Computed values

Formula & System & Theory & Remark & Result \\
\hline
product state of O-H* + Ru(dmpd)2 → O-Ru(dmpd)* + Hdmpd on amorphous HfO$_2$ with 6.7 OH per nm² & reaction Ru(dmpd)* + H2 → RuH* + Hdmpd, slab cell with a surface area of 1.19 nm² & ωB97M-V//r²SCAN+rVV10 & not checked against measurements; one patch of a glass that a learned potential made; the precursor's own reaction is doubtful; the reference surface relaxed to a lower form & transition-state energy referenced to the reactants at infinite separation 0.01 eV; energy change of reaction from isolated reactants to adsorbed products -0.17 eV \\
Cu(111) (clean surface) & reaction Co(CO)3(NO) → Co(CO)3* + NO* at a full inhibitor layer of aniline (bound by aniline → C6H6N* + ½ H2; 5.4 per nm²), slab cell with a surface area of 1.48 nm² & rev-vdW-DF2//r²SCAN+rVV10 & not checked against measurements; a structure isn't fully relaxed; a surface atom is drawn up, over an unknown barrier; from a constrained structure, not a true saddle & transition-state energy referenced to the reactants at infinite separation 5.33 eV; activation barrier from the adsorbed state 5.58 eV; E$_{TS}$(inhibited) − E$_{TS}$(uninhibited), each at its best site 5.52 eV \\
bare W(110) & reaction Mo(cht)(CO)3 → C10H7MoO3* + H* (by C-H scission; Mo(cht)(CO)3 = tricarbonyl(cycloheptatriene)molybdenum) at a full inhibitor layer of 3-hexyne (bound by hexyne → C6H9* + ½ H2; 3.4 per nm²), 1.48 nm² cell & optB88-vdW//r²SCAN+rVV10 & not checked against measurements; the top may be a constrained point on the way into the layer & transition-state energy referenced to the reactants at infinite separation 2.53 eV \\
bare Ru(0001) & reaction HfCl4 → HfCl3* + Cl* at a full inhibitor layer of butyltrihydroxysilane (bound by Si(nBu)(OH)3 → SiC4H11O3* + ½ H2; 5.1 per nm²), less one molecule per cell,, 1.57 nm² cell & optB88-vdW//r²SCAN+rVV10 & not checked against measurements; the reference layer relaxed to a lower form; the top may be a constrained point on the way into the layer & transition-state energy referenced to the reactants at infinite separation 0.34 eV; E$_{TS}$(inhibited) − E$_{TS}$(uninhibited), each at its best site 2.59 eV \\
H/O/TiN(111) with a full O layer on the next-layer N sites and an H:O ratio of 1:3, H sitting on O & reaction O-H* + MoO2(acac)2 → O-MoO2(acac)* + Hacac (MoO2(acac)2 = bis(acetylacetonato)dioxomolybdenum), slab cell with a surface area of 1.62 nm² & r²SCAN+rVV10 & this method missed its lab check on barriers; a structure isn't fully relaxed; other bonds change too; the path was followed in a higher electronic state & transition-state energy referenced to the reactants at infinite separation -0.08 eV \\
amorphous SiO$_2$ surface with an OH density of 4.1 nm⁻² & reaction O-[C3H9Si]* + CoCp(CO)2 → O-Co(CO)2* + [C3H9Si]C5H5 (CoCp(CO)2 = dicarbonyl(cyclopentadienyl)cobalt) at a full inhibitor layer of (dimethylamino)trimethylsilane (bound by SiMe3(NMe2) + H* → SiC3H9* + C2H7N; 2.8 per nm²), less one molecule per cell,, slab cell with a surface area of 1.45 nm² & HSE06-D3(BJ)//r²SCAN+rVV10 & not checked against measurements; from a constrained structure, not a true saddle; one patch of a glass that a learned potential made; the slab has a lower form & transition-state energy referenced to the reactants at infinite separation 3.76 eV; activation barrier from the adsorbed state 4.43 eV \\